formula; symmetry; case; method; remark; result
tetragonal BeAu2; I4/mmm; -; DFT (LDA); -; "electronic DOS in a window of about ±0.2 eV centered on the Fermi energy 0.249 states/eV per atom; Fermi-surface average of vF 11.05 10⁵ m/s"
orthorhombic ScMnCo; Imma; +3.38% [010]/[001] shear strain; DFT-r2SCAN; not the ground state; "electronic DOS in a window of about ±0.2 eV centered on the Fermi energy 0.798 states/eV per atom; spin polarisation in the vicinity of the Fermi level -22.75 %; largest on-site spin moment 1.881 μ_B"
hexagonal TaSSe; P6_3mc; -; rev-vdW-DF2; -; electronic DOS in a window of about ±0.2 eV centered on the Fermi energy 0.805 states/eV per atom
rhombohedral Hf2Ta3C5; R-3m; +0.5% uniaxial strain parallel to [1-100]; RPBE; -; "electronic DOS in a window of about ±0.2 eV centered on the Fermi energy 0.257 states/eV per atom; elastic strain energy 0.427 meV/atom; longitudinal stress in uniaxial tension (+) or compression (−) 2.292 GPa"